Calculated properties

wurtzite AlN with Ca on 8.33% of the cation sites and Hf on 8.33% of the cation sites, stress-free, one quasi-random Al40Ca4Hf4N48 cell
functional: DFT (PBEsol)
remark: the same calculation in r2SCAN+rVV10 missed its lab check
squared thickness-mode coupling factor k_t²: 10.8 %

wurtzite Al0.67Sc0.33N with Mg on 12.5% of the cation sites and compensating vacancies on 4.17% of the N sites, stress-free, one quasi-random Al26Sc16Mg6N46 cell
functional: HSE06 hybrid DFT
remark: the same calculation in r2SCAN+rVV10 missed its lab check
squared thickness-mode coupling factor k_t²: 27.4 %

magnesium-doped wurtzite ZnO (33.3% of cation sites), (0001) film, -3% biaxial strain, one Zn32Mg16O48 SQS
functional: DFT-LDA
remark: not checked against measurements
squared thickness-mode coupling factor k_t²: 5.4 %

beryllium- and zirconium-codoped wurtzite GaN, with 16.7% and 16.7% of cation sites occupied, respectively, cell and ions relaxed to zero stress, single Ga32Be8Zr8N48 SQS cell
functional: r2SCAN meta-GGA
remark: not checked against measurements
squared thickness-mode coupling factor k_t²: 8.0 %

wurtzite AlN with Ca on 16.7% of the cation sites and Hf on 16.7% of the cation sites, (0001) film at +2% biaxial strain, one quasi-random Al32Ca8Hf8N48 cell
functional: DFT-LDA
remark: the same calculation in r2SCAN+rVV10 missed its lab check
squared thickness-mode coupling factor k_t²: 24.0 %

wurtzite BeO with Mg on 16.7% of the cation sites, stress-free, one quasi-random Be40Mg8O48 cell
functional: HSE06 hybrid DFT
remark: not checked against measurements
squared thickness-mode coupling factor k_t²: 3.1 %

zinc- and zirconium-codoped wurtzite AlN, with 8.33% and 8.33% of cation sites occupied, respectively, (0001) film, -1% biaxial strain, one Al40Zn4Zr4N48 SQS
functional: r2SCAN meta-GGA
remark: the same calculation in r2SCAN+rVV10 missed its lab check
squared thickness-mode coupling factor k_t²: 6.0 %

lutetium-doped wurtzite Al0.75Sc0.25N (8.33% of cation sites), cell and ions relaxed to zero stress, single Al32Sc12Lu4N48 SQS cell
functional: r2SCAN meta-GGA
remark: the same calculation in r2SCAN+rVV10 missed its lab check
squared thickness-mode coupling factor k_t²: 17.4 %

wurtzite Al0.75Sc0.25N doped with Zr (6.25% of cation sites), charge-compensated by cation vacancies (2.08% of cation sites), cell and ions relaxed to zero stress, single Al32Sc12Zr3N48 SQS cell
functional: DFT (PBEsol)
remark: the same calculation in r2SCAN+rVV10 missed its lab check
squared thickness-mode coupling factor k_t²: 23.3 %

wurtzite ZnO with uncompensated vacancies on 6.25% of the O sites, stress-free, Zn48O45 cell
functional: r2SCAN+rVV10
remark: not checked against measurements
squared thickness-mode coupling factor k_t²: 7.3 %

wurtzite Al0.83Sc0.17N with Y on 16.7% of the cation sites, stress-free, one quasi-random Al32Sc8Y8N48 cell
functional: DFT-LDA
remark: the same calculation in r2SCAN+rVV10 missed its lab check
squared thickness-mode coupling factor k_t²: 19.8 %

calcium- and zirconium-codoped wurtzite GaN, with 25% and 25% of cation sites occupied, respectively, cell and ions relaxed to zero stress, single Ga24Ca12Zr12N48 SQS cell
functional: r2SCAN+rVV10
remark: not checked against measurements
squared thickness-mode coupling factor k_t²: 21.5 %

wurtzite Al0.75Sc0.25N with Y on 8.33% of the cation sites, (0001) film at +1% biaxial strain, one quasi-random Al32Sc12Y4N48 cell
functional: DFT-LDA
remark: the same calculation in r2SCAN+rVV10 missed its lab check
squared thickness-mode coupling factor k_t²: 26.1 %

magnesium-doped wurtzite ZnO (25% of cation sites), cell and ions relaxed to zero stress, single Zn36Mg12O48 SQS cell
functional: r2SCAN+rVV10
remark: not checked against measurements
squared thickness-mode coupling factor k_t²: 11.4 %

wurtzite Al0.75Sc0.25N with Ga on 25% of the cation sites, stress-free, one quasi-random Al24Sc12Ga12N48 cell
functional: r2SCAN meta-GGA
remark: the same calculation in r2SCAN+rVV10 missed its lab check
squared thickness-mode coupling factor k_t²: 10.7 %

wurtzite Al0.75Sc0.25N with La on 16.7% of the cation sites, (0001) film at 0% biaxial strain, one quasi-random Al28Sc12La8N48 cell
functional: r2SCAN meta-GGA
remark: the same calculation in r2SCAN+rVV10 missed its lab check
squared thickness-mode coupling factor k_t²: 10.8 %

wurtzite AlN doped with Si (12.5% of cation sites), charge-compensated by cation vacancies (4.17% of cation sites), cell and ions relaxed to zero stress, single Al40Si6N48 SQS cell
functional: r2SCAN+rVV10
remark: this method missed its lab check
squared thickness-mode coupling factor k_t²: 6.9 %

magnesium- and zirconium-codoped wurtzite AlN, with 16.7% and 16.7% of cation sites occupied, respectively, (0001) film, +2% biaxial strain, one Al32Mg8Zr8N48 SQS
functional: r2SCAN meta-GGA
remark: the same calculation in r2SCAN+rVV10 missed its lab check
squared thickness-mode coupling factor k_t²: 27.0 %

wurtzite AlN doped with Si (6.25% of cation sites), charge-compensated by cation vacancies (2.08% of cation sites), (0001) film, 0% biaxial strain, one Al44Si3N48 SQS
functional: DFT-LDA
remark: the same calculation in r2SCAN+rVV10 missed its lab check
squared thickness-mode coupling factor k_t²: 8.2 %

magnesium- and tantalum-codoped wurtzite AlN, with 4.17% and 2.08% of cation sites occupied, respectively, cell and ions relaxed to zero stress, single Al45Mg2TaN48 SQS cell
functional: DFT-LDA
remark: the same calculation in r2SCAN+rVV10 missed its lab check
squared thickness-mode coupling factor k_t²: 9.4 %

w-Zn0.67Mg0.33O containing uncompensated V_O at 4.17% of the O sites, cell and ions relaxed to zero stress, single Zn32Mg16O46 SQS cell
functional: r2SCAN+rVV10
remark: not checked against measurements
squared thickness-mode coupling factor k_t²: 12.8 %

wurtzite AlN with Zn on 2.08% of the cation sites and O on 2.08% of the anion sites, cell and ions relaxed to zero stress, single Al47ZnN47O SQS cell
functional: HSE06 hybrid DFT
remark: the same calculation in r2SCAN+rVV10 missed its lab check
squared thickness-mode coupling factor k_t²: 7.0 %

wurtzite Zn0.67Mg0.33O doped with Al (12.5% of cation sites), charge-compensated by cation vacancies (6.25% of cation sites), cell and ions relaxed to zero stress, single Zn23Mg16Al6O48 SQS cell
functional: DFT (PBEsol)
remark: not checked against measurements
squared thickness-mode coupling factor k_t²: 16.5 %

gadolinium-doped wurtzite GaN (16.7% of cation sites), (0001) film, -2% biaxial strain, one Ga40Gd8N48 SQS
functional: DFT-LDA
remark: not checked against measurements
squared thickness-mode coupling factor k_t²: 1.8 %

magnesium- and tin-codoped wurtzite AlN, with 16.7% and 16.7% of cation sites occupied, respectively, cell and ions relaxed to zero stress, single Al32Mg8Sn8N48 SQS cell
functional: DFT (PBEsol)
remark: the same calculation in r2SCAN+rVV10 missed its lab check
squared thickness-mode coupling factor k_t²: 8.1 %

magnesium- and silicon-codoped wurtzite AlN, with 8.33% and 8.33% of cation sites occupied, respectively, (0001) film, -2% biaxial strain, one Al40Mg4Si4N48 SQS
functional: r2SCAN meta-GGA
remark: the same calculation in r2SCAN+rVV10 missed its lab check
squared thickness-mode coupling factor k_t²: 3.5 %

erbium-doped wurtzite GaN (41.7% of cation sites), cell and ions relaxed to zero stress, single Ga28Er20N48 SQS cell
functional: r2SCAN meta-GGA
remark: not checked against measurements
squared thickness-mode coupling factor k_t²: 12.3 %

wurtzite AlN with Mg on 8.33% of the cation sites and Hf on 8.33% of the cation sites, (0001) film at -2% biaxial strain, one quasi-random Al40Mg4Hf4N48 cell
functional: r2SCAN+rVV10
remark: this method missed its lab check
squared thickness-mode coupling factor k_t²: 6.3 %

wurtzite Al0.75Sc0.25N with Si on 8.33% of the cation sites and C on 8.33% of the anion sites, cell and ions relaxed to zero stress, single Al32Sc12Si4C4N44 SQS cell
functional: HSE06 hybrid DFT
remark: the same calculation in r2SCAN+rVV10 missed its lab check
squared thickness-mode coupling factor k_t²: 18.0 %

zinc-doped wurtzite BeO (8.33% of cation sites), cell and ions relaxed to zero stress, single Be44Zn4O48 SQS cell
functional: DFT-LDA
remark: not checked against measurements
squared thickness-mode coupling factor k_t²: 0.9 %

wurtzite AlN doped with B (8.33% of all cation sites), with the dopants restricted to alternating c-planes, Al44B4N48 periodic cell, no epitaxial constraint, relaxed lattice
functional: HSE06 hybrid DFT
remark: the same calculation in r2SCAN+rVV10 missed its lab check
squared thickness-mode coupling factor k_t²: 6.4 %

zinc- and germanium-codoped wurtzite AlN, with 25% and 25% of cation sites occupied, respectively, cell and ions relaxed to zero stress, single Al24Zn12Ge12N48 SQS cell
functional: r2SCAN+rVV10
remark: this method missed its lab check
squared thickness-mode coupling factor k_t²: 2.6 %